Simulation summary

At the r²SCAN+SOC level, a substitutional C impurity at the N site in V$_3$Ga$_2$N (vanadium gallium nitride) (space group P4$_1$32) (1 in 4) shows an electronic DOS in a window of about ±0.4 eV centered on the Fermi energy of 0.554 states/eV per atom.
According to DFT (r2SCAN), a substitutional Mg impurity at the In site (site 1 of 3) in Pt$_3$In$_2$ intermetallic (space group P6$_3$/mmc) (1 in 16) has an electronic DOS in a window of about ±0.4 eV centered on the Fermi energy of 0.250 states/eV per atom.
According to DFT (LDA), a neutral Au vacancy (site 4 of 4) in Au3CuSn4 (space group P-3m1) (48-atom cell) has an electronic DOS in a window of about ±0.4 eV centered on the Fermi energy of 0.370 states/eV per atom.
According to rev-vdW-DF2, a substitutional Cl impurity at the Te site (site 4 of 4) in As1 Sb4 Te7 (space group P-3m1) (14.3% Cl) has an electronic DOS in a window of about ±0.4 eV centered on the Fermi energy of 0.365 states/eV per atom.
At the r²SCAN+rVV10+SOC level, a substitutional Zn impurity at the Ga site in La$_6$AuGa intermetallic (space group C2/m) (1 in 4) (remark: doubtful: the cells may differ in a second way, such as a distortion that only some of them made, so their differences needn't come from the stated change) shows an electronic DOS in a window of about ±0.4 eV centered on the Fermi energy of 1.144 states/eV per atom.
According to hybrid DFT (HSE06), a substitutional Na impurity at the Zr site in ZrTa$_3$Nb$_4$ intermetallic (space group P4/mmm) (1 in 4) has an electronic DOS in a window of about ±0.4 eV centered on the Fermi energy of 1.122 states/eV per atom.
At the DFT-PBEsol level, a substitutional Ag impurity at the Au site (next to 8 Au and 6 Mg) in Mg$_2$Au$_4$Sn intermetallic (space group C2/m) (1 in 24) (remark: doubtful) shows an electronic DOS in a window of about ±0.4 eV centered on the Fermi energy of 0.306 states/eV per atom.
According to DFT (r2SCAN), a substitutional La impurity at the Ca site in Ca$_2$Pt$_3$CuGa$_4$ intermetallic (space group P-4m2) (1 in 8) has an electronic DOS in a window of about ±0.4 eV centered on the Fermi energy of 0.464 states/eV per atom.
According to r²SCAN+SOC, a substitutional Se impurity at the Te site (site 1 of 2) in As3 Ge1 Te4 Y8 (space group R-3m) (1 in 8) has an electronic DOS in a window of about ±0.4 eV centered on the Fermi energy of 0.321 states/eV per atom.
According to OFR2, ordered Al$_{0.75}$Ga$_{0.25}$B$_2$ (space group Fmmm) has an electronic DOS in a window of about ±0.4 eV centered on the Fermi energy of 0.132 states/eV per atom.
At the DFT (r2SCAN) level, a substitutional Li impurity at the Zn site (8-fold site) in Ca$_3$Zn$_4$ intermetallic (space group C2/m) (1 in 20) shows an electronic DOS in a window of about ±0.4 eV centered on the Fermi energy of 0.648 states/eV per atom.
At the HSE12 level, a neutral Sn vacancy (5-fold site) in Sr2Pd4Sn3As (space group P-4m2) (30-atom cell) shows an electronic DOS in a window of about ±0.4 eV centered on the Fermi energy of 0.318 states/eV per atom.
According to r²SCAN+SOC, a neutral missing Sb atom in BaCaSb (barium calcium antimonide) (space group P4/nmm) (24-atom cell) has an electronic DOS in a window of about ±0.4 eV centered on the Fermi energy of 1.141 states/eV per atom.
At the r²SCAN+D3(BJ)-ATM+SOC level, Pt$_{12}$HfIn$_7$ intermetallic (space group P3m1) (middle pair) shows an electronic DOS in a window of about ±0.4 eV centered on the Fermi energy of 0.245 states/eV per atom.
At the optB88-vdW level, a neutral missing Au atom in Ba$_8$Au$_2$AgP (barium gold silver phosphide) (space group P2/m) (24-atom cell) shows an electronic DOS in a window of about ±0.4 eV centered on the Fermi energy of 1.002 states/eV per atom.
At the AM05 level, Hf substituting for Ti (14-fold site) in Ti5Si4 (space group P41212) (1 in 20) shows an electronic DOS in a window of about ±0.4 eV centered on the Fermi energy of 0.638 states/eV per atom.